r2SCAN run on rock-salt tantalum monocarbide, +1.6% biaxial strain parallel to (001), zero out-of-plane strain finished: density of states within about 0.2 eV of the Fermi level = 0.307 states/eV per atom, mean Fermi velocity = 9.866 10⁵ m/s, energy relative to the unstrained cell = 14.98 meV/atom, mean in-plane stress, positive in tension = 13.05 GPa